With rev-vdW-DF2, we obtain for an ordered monolayer of the phosphonic acid C6H2F5O3P (R-PO(OH)2 → RPO3H* + H*, R = pentafluorophenyl, H* on a surface anion) on (-111) face of bare monoclinic HfO2 (2.29 molecules per nm², 1 per cell) (remark: this kind of calculation missed its lab check; protons moved, so the layer isn't quite the equation's product) a d_SAM (top uncoated-surface atom to top adsorbate atom, excl. H) of 7.2 angstrom.
With rev-vdW-DF2, we obtain for an ordered monolayer of the carboxylic acid C7HF5O2 (R-COOH → RCOO* + H*, R = pentafluorophenyl, H* on a surface anion) on clean anatase TiO2(101) surface (3.45 molecules per nm², 2 per cell) (remark: this kind of calculation missed its lab check) a d_SAM (top uncoated-surface atom to top adsorbate atom, excl. H) of 6.5 angstrom.